DFT results

monoclinic Co3PdGeSi3 (Pm) was studied in PBEsol, where its crystallographic density Dx equals 7.322 g/cm³, its mean nearest-neighbour distance equals 2.290 Å, its lattice constant a equals 5.278 Å, its b lattice parameter equals 3.160 Å, its cell parameter along the c axis equals 5.985 Å and its lattice angle β of the conventional cell equals 90.51 deg.
trigonal SnP (P-3m1) was studied in PBEsol, where its crystallographic density Dx equals 5.041 g/cm³, its mean nearest-neighbour distance equals 2.419 Å, its lattice constant a equals 4.100 Å, its cell parameter along the c axis equals 6.775 Å and its shortest Sn–X distance (X any atom) equals 2.653 Å. As measured, it has a = 4.392, c = 6.04 Å (hexagonal). As measured, SnP (GeP type, tetragonal, I4mm) has a density of 5.68 g/cm³ (high-pressure phase quenched to ambient, powder X-ray diffraction).
cubic Co5N8 (F-43m) was studied in PBEsol, where its crystallographic density Dx equals 5.473 g/cm³, its mean nearest-neighbour distance equals 1.814 Å, its lattice constant a equals 7.903 Å and its average distance from the N site to the atoms in its nearest-neighbour shell equals 1.871 Å.
Within PBEsol, Mg2Al5 (I4/mmm) is found to have a crystallographic density Dx of 2.458 g/cm³, a mean nearest-neighbour distance of 2.874 Å, a lattice constant a of 2.926 Å, a cell parameter along the c axis of 28.95 Å and a mean bond length between the Mg site and its 12 nearest neighbours of 2.971 Å.
rhombohedral Ga3Al2P3Bi2 (R3m) was studied in PBEsol, where its crystallographic density Dx equals 5.254 g/cm³, its mean nearest-neighbour distance equals 2.435 Å, its lattice constant a equals 4.080 Å, its cell parameter along the c axis equals 50.90 Å and its mean bond length between the P site and its 4 nearest neighbours equals 2.430 Å.
Within PBEsol, rhombohedral In4Ga3Sb7 (R3m) (R3m ordering, 14% unlike pairs) is found to have a crystallographic density Dx of 5.629 g/cm³, a mean nearest-neighbour distance of 2.725 Å, a lattice constant a of 4.492 Å and a cell parameter along the c axis of 77.03 Å.
trigonal PtAs2 (P-3m1) was studied in r2SCAN+D3(BJ), where its crystallographic density Dx equals 10.52 g/cm³, its mean nearest-neighbour distance equals 2.519 Å, its lattice constant a equals 3.598 Å, its cell parameter along the c axis equals 4.857 Å and its mean bond length between the As site and its 3 nearest neighbours equals 2.519 Å. Measurements on PtAs2 (sperrylite, Pa-3) find a density of 10.58 g/cm³ (298 K).
Within PBE, rhombohedral In2GaAlSe6 (R3) is found to have a crystallographic density Dx of 5.511 g/cm³, a mean nearest-neighbour distance of 2.611 Å, a lattice constant a of 6.747 Å, a cell parameter along the c axis of 18.35 Å and a mean bond length between the Se site and its 4 nearest neighbours of 2.712 Å.
Within PBE, cubic AgSn (Pm-3m) is found to have a crystallographic density Dx of 8.317 g/cm³, a mean nearest-neighbour distance of 3.086 Å, a lattice constant a of 3.563 Å and a mean bond length between the Sn site and its 8 nearest neighbours of 3.086 Å.
Within PBE, hexagonal HfMoN2 (P-6m2) is found to have a crystallographic density Dx of 11.38 g/cm³, a mean nearest-neighbour distance of 2.211 Å, a lattice constant a of 2.958 Å, a cell parameter along the c axis of 5.823 Å and a mean bond length between the Mo site and its 6 nearest neighbours of 2.176 Å.
trigonal AlB3N2As2 (P3m1) was studied in r2SCAN+rVV10, where its crystallographic density Dx equals 3.906 g/cm³, its mean nearest-neighbour distance equals 1.902 Å, its lattice constant a equals 2.620 Å, its cell parameter along the c axis equals 16.97 Å and its average distance from the As site to the atoms in its nearest-neighbour shell equals 2.666 Å.
Within rev-vdW-DF2, tetragonal SnCdO2 (P4/nmm) is found to have a crystallographic density Dx of 6.641 g/cm³, a mean nearest-neighbour distance of 2.241 Å, a lattice constant a of 4.053 Å, a cell parameter along the c axis of 8.011 Å and a mean bond length between the Cd site and its 4 nearest neighbours of 2.223 Å.